r2SCAN predicts that Cd3Sr4Si5 (P-6m2) has a magnetic moment per atom of 0.00 Bohr magnetons per atom.
PBEsol gives Al4ZnPt3Ba (Cmcm) a magnetic moment per atom of 0.00 Bohr magnetons per atom.
PBE predicts that Cu3Y3Sb4 (I-43d) has a magnetic moment per atom of 0.00 Bohr magnetons per atom.
r²SCAN+rVV10 predicts that CuTl3KCl5 (Amm2) has a magnetic moment per atom of 0.00 Bohr magnetons per atom.
r²SCANh gives MgLi2S2 (R3m) a magnetic moment per atom of 0.00 Bohr magnetons per atom.
HSE06 predicts that TaLuO4 (Pnc2) has a magnetic moment per atom of 0.00 Bohr magnetons per atom.
r2SCAN predicts that MnK3Se4 (I-43m) has a magnetic moment per atom of 0.00 Bohr magnetons per atom.
r2SCAN predicts that ScNa3O3 (R-3c) has a magnetic moment per atom of 0.00 Bohr magnetons per atom.
r2SCAN predicts that CeNi5SnSi2 (Cmcm) (remark: the magnetic order is undecided) has a magnetic moment per atom of 0.12 Bohr magnetons per atom.
r²SCAN+D4 predicts that NH4Br3 (Pnma) has a magnetic moment per atom of 0.00 Bohr magnetons per atom.
r²SCAN+D4 gives C2H5S2Cl9 (P1) a magnetic moment per atom of 0.00 Bohr magnetons per atom.
r²SCAN+U predicts that Mn2NiLi3O6 (C2) has a magnetic moment per atom of 0.00 Bohr magnetons per atom.
PBE predicts that LaCo4B4 (P42/n) has a magnetic moment per atom of 0.00 Bohr magnetons per atom.
r2SCAN predicts that PbRbF3 (R-3) has a magnetic moment per atom of 0.00 Bohr magnetons per atom.
r²SCAN+U gives MnF3 (Pnma) a magnetic moment per atom of 1.00 Bohr magnetons per atom.
r2SCAN predicts that ScLaBaO4 (P21) has a magnetic moment per atom of 0.00 Bohr magnetons per atom.